amorphous HfF4, ligand transfer F* + HBr → Br* + HF, which hands Br to a top Hf atom (originally bonded to 6 F), 1.39 nm² cell by ωB97M-V//r²SCAN+rVV10 (remark: r2SCAN+rVV10 missed its lab check on barriers; one site of one small amorphous model) => barrier height measured from the adsorbed state 0.44 eV, TS energy relative to separated reactants -0.01 eV, barrier for the reverse step, starting from the adsorbed products 0.36 eV, highest overall barrier between any state and a later state, with the desorption step counted 0.62 eV
GaN, boron replacing gallium (B_Ga) by r²SCAN with HSE06 band edges (remark: a charge may not be stable) => most positive stable charge 1 e, minimum stable charge state 0.00 e
amorphous In-Ga-Zn oxide (In:Ga:Zn = 2:1:2), In atom (bonded to 6 O; 2.65 Å from the defect) at interstitial H (charge +1; as a hydroxyl; nearest metals Zn at 2.5 Å, Zn at 2.5 Å, Ga at 2.5 Å, In at 2.7 Å and In at 3.2 Å) by r²SCAN (remark: not checked against measurements; a learned potential made the glass; without the cell's charged background, about 0.2 eV higher per unit of positive charge; with the core hole its sign may differ) => In 1s XPS binding energy shift (initial-state approximation) referenced to the mean of all In sites in the defect-free film 0.15 eV, In 1s binding energy shift in the initial-state approximation, relative to the same atom without the defect 0.35 eV
AlAs in F-43m, No. 216, sheared along [-1-12] on (111), cell otherwise free to relax by r²SCAN (remark: on a k-mesh that may miss the band edges) => calculated bandgap under a shear strain of 17.5% 0.82 eV, calculated bandgap under a shear strain of 21% 0.51 eV, calculated bandgap under a shear strain of 24.5% 0.10 eV, calculated bandgap under a shear strain of 28% 0.00 eV
clean AlSb(110), reaction H2S(g) → SH* + H* (dissociative adsorption; SH goes to the Al atom and H to the Sb atom) at two bonded surface atoms (bare Al and bare Sb), 1.61 nm² cell by transition-state theory on rev-vdW-DF2//r²SCAN+rVV10 (remark: r2SCAN+rVV10 missed its lab check on barriers) => log10(rate/s⁻¹) per free site from the gas at 1 Torr, 400 °C 3.1, log10(rate/s⁻¹) per free site from the gas at 1 Torr, 550 °C 3.1, log10(rate/s⁻¹) per free site from the gas at 1 Torr, 700 °C 3.0, log10 of the rate constant in s⁻¹ from the adsorbed state at 400 °C 7.7, log10 of the rate constant in s⁻¹ from the adsorbed state at 550 °C 8.7, log10 of the rate constant in s⁻¹ from the adsorbed state at 700 °C 9.4
t-phase ZrO2 (P42/nmc) with 12.5% Al (cation-site basis) and 3.12% compensating O vacancies (O-site basis), epitaxial constraint: polar phase (111), biaxial strain 0%, orientation of lowest energy for this phase, 1 SQS, Zr28Al4O62 by GGA-PBEsol (remark: the same calculation in r2SCAN+rVV10 missed its lab check; the tetragonal cell is distorted, and is tetragonal only on average) => mean static dielectric constant at fixed strain 29.2, static εzz at fixed strain, z along the film normal and the fourfold axis at about 55° to z 25.5, lowest principal low-frequency permittivity at constant strain, electronic plus ionic 22.8, intermediate principal clamped static permittivity ε^S 30.4, maximum principal value of the clamped static dielectric tensor (constant strain) 34.5
amorphous GaZnO_x (Ga/Zn = 5/1), Ga atom (bonded to 4 O at 1.81 to 1.87 Å) (the highest in coupling of 3 such), undefected host, quenched structure no. 5 by LAK on r²SCAN geometries (remark: such values missed their lab check; a learned potential made the glass) => C_Q(⁷¹Ga) 12.5 MHz
gaseous RuCpMe, name: (cyclopentadienyl)(methyl)ruthenium by G0W0@ωB97X-D3(BJ)//ωB97X-D3(BJ) (remark: not checked against measurements) => electron binding energy of occupied level 13, numbered downward from the highest with degenerate levels taken together 22.8 eV, electron binding energy of occupied level 14, numbered downward from the highest with degenerate levels taken together 27.0 eV
tetragonal SrTiO3, nickel replacing titanium (Ni_Ti), total magnetic moment 0 μB for q = 0 and 1 μB for q = -1 by HSE (remark: one charge is never the lowest (negative U); depends on the cell's size; may include a distortion of the host itself) => acceptor ionization energy (0/-1) 0.89 eV, (0/-1) defect level below the bottom of the conduction band 2.47 eV
TiAl in P4/mmm, No. 123, one Ar atom captured by the Ti monovacancy by r²SCAN+rVV10 on rescaled r²SCAN geometries (remark: not checked against measurements; run without spin, though r2SCAN would give the crystal moments) => log₁₀ cv for 50% Ar trapping at 100 °C (cv in vacancies per host atom) -58.3, log₁₀ cv for 50% Ar trapping at 400 °C (cv in vacancies per host atom) -32.8, log₁₀ cv for 50% Ar trapping at 800 °C (cv in vacancies per host atom) -20.9
Ru(0001) with 0.25 ML of O in hcp hollows, (2×2), band of the C-H stretch of CH2 bonded to C and two Ru (the lower in wavenumber of 2 such; one mode per cell) at the reacting site after the step ZnEt2 → ZnEt* + Et*, 1.0 nm² surface cell by GGA-PBEsol (remark: the product may have lower forms) => mean internuclear distance r of the bonds taking part in the stretch 1.140 Å
amino-functionalized (001) facet of monoclinic-phase HfO2, carrying 3.8 NH2 bridges and 3.8 OH bridges per nm², surface O atom (bonded to 2 Hf, and to Mo of the adsorbate; 0.1 Å below the adsorbate-free surface's top heavy atom) beside intact adsorbed MoF6, surface coverage 0.95 nm⁻² by r²SCAN on r²SCAN+rVV10 geometries (remark: the surface is metastable, as it has a lower form; at best metastable, as a reacted form is lower) => ground-state Bader charge of O -1.12 e
gas-phase reaction Ta(CH3)3Cl2 + HI → Ta(CH3)3ClI + HCl by transition-state theory with Eckart tunneling on ωB97M-V//ωB97X-D3(BJ) (remark: this method missed its lab check on rates) => decadic logarithm of the fraction of reactive collisions in the infinite-pressure limit at 100 °C -13.9, decadic logarithm of the fraction of reactive collisions in the infinite-pressure limit at 200 °C -11.8, decadic logarithm of the fraction of reactive collisions in the infinite-pressure limit at 300 °C -10.4, decadic logarithm of the fraction of reactive collisions in the infinite-pressure limit at 400 °C -9.4
regular Si–Si bond with a single additional F atom, near the SiO2/unstrained Si0.25Ge0.75(001) interface, 0.7 angstroms inside the Si0.25Ge0.75 from interface 2 by HSE (remark: one site in one model; the passivant doesn't stay bonded at the defect; the defect moves or rebonds away from this site) => total spin magnetisation in charge state -1 0.00 Bohr magnetons, shortest bond length of the F atom, to Si, charge state -1 1.658 Å, intrinsic atomic orbital (IAO) partial charge of F in charge state -1 -0.57 e
MoBr2_ads + H_ads → MoBr_ads + HBr_ads on mixed Mo/Si-terminated tetragonal MoSi2(110) by r²SCAN+rVV10//rev-vdW-DF2 (remark: this method puts whole depositions too far uphill) => energy change of the surface reaction, each species adsorbed on its own 1.98 eV
W(110) (clean surface), C atom (in C2H6N; bonded to 3 H and N; one of 2 alike) of the adsorbed product of the step Hf(NMe2)4 → Hf(NMe2)3* + NMe2*, surface coverage 0.88 nm⁻² by PBEsol ΔSCF on r²SCAN+rVV10 geometries (remark: not checked against measurements; the product may have lower forms) => core-level C 1s binding-energy shift (relative to C bonded to 3 H and N in gaseous Hf(NMe2)4, a mean over 8 such atoms, after adding the adsorbate-free surface's work function) -0.69 eV
P migration along the Σ5 (210)[001] symmetric tilt grain boundary in fcc Ir by RPBE (remark: the same calculation in r2SCAN missed its lab check) => Ea along [001], with any defect formation energy included 1.55 eV, Ea along [1-20], with any defect formation energy included 1.82 eV, activation energy difference relative to bulk diffusion, along the easiest direction -0.51 eV, effective boundary activation energy with segregation, Qgb + E_seg, minus the bulk activation energy (lowest-Q direction) -2.47 eV
solid Al2(CH2SiMe3)4(OSiMe3)2 (CH2SiMe3 has SMILES C[Si](C)(C)[CH2-]), molecular solid, P-1, 2 f.u. per primitive cell, assumed isostructural with the indium analogue by rev-vdW-DF2 => Al-O bond length (avg.) 1.875 Å, Al-C bond length (avg.) 1.974 Å, closest intermolecular H···H contact 2.12 Å, shortest C···H contact between neighbouring molecules 2.70 Å, shortest Si···H contact between neighbouring molecules 3.41 Å
ordered Ga0.875Al0.125As in F-43m, No. 216, silicon at an interstitial site (Si_i), ordered alloy, under the most favorable growth conditions for the defect, Δμ_Si = 0 eV relative to the elemental phase by r²SCAN with HSE06 band edges (remark: a lower state may be missing; the guest may have taken a host atom's site; an unsure finite-size correction; not checked against measurements) => formation energy at the VBM for charge state +4 2.60 eV
amorphous HfO2 on amorphous In2O3, Hf atom (bonded to 6 O at 2.03 to 2.36 Å; 3.1 Å from the defect's centre; 0.5 Å into the amorphous HfO2 from the interface) at an O vacancy with added N (charge +4; spin moment 1 μB; 0.3 Å into the amorphous In2O3 from the interface) in a stack by PBEsol ΔSCF on HSE06 geometries (remark: atoms' shifts narrowly missed their lab check; one small model of the interface; the mean of any spin-split line; includes a wider rearrangement of the stack; atoms move off their sites; the frozen core made Hf's shifts 21% too large in test molecules) => Hf 4f CLS vs. the same atom with the defect absent 0.56 eV
In2O3 (Ia-3) with Ta on 1.56% of the In sites (4.8×10²⁰ cm⁻³), periodic array of neutral dopants, site beside 6 O, at the undoped r2SCAN lattice, site symmetry 2, no spin-orbit coupling by r²SCAN (remark: not checked against measurements; another form is close in energy, and other methods may prefer it) => Fermi level position above the CBM 1.188 eV
vacant O site in amorphous In–Al–Zn oxide (In:Al:Zn = 3:1:2) by HSE (remark: a learned potential made the glass; probably too shallow; leaves out levels buried in the valence band; some of its traps are shallow in r2SCAN, and may ionise in a larger cell) => site-to-site standard deviation of the filled Kohn-Sham defect level, q = 0 0.51 eV
(2×1)-O on Mo(110), 0.5 ML, threefold hollow adsorption, band of the antisymmetric Mo-N stretch of NH bonded to two Mo and N (mixed with the skeletal bend at NH bonded to two Mo and N; one mode per cell) at the reacting site after the step N2H4 → NHNH2* + H* (N2H4 dissociates at a bond to H), 1.1 nm² surface cell by GGA-PBEsol (remark: such values missed their lab check in r2SCAN+rVV10; the product may have lower forms) => harmonic vibrational wavenumber ν̃ 440 cm^-1
gas-phase reaction RuF5 + HCOOH → Ru(HCOO)F4 + HF by CCSD(T)//ωB97X-D3(BJ) (remark: the same calculation in ωB97M-V missed its lab check on transition metals' reaction enthalpies) => enthalpy change of the reaction at 298 K -105.4 kJ/mol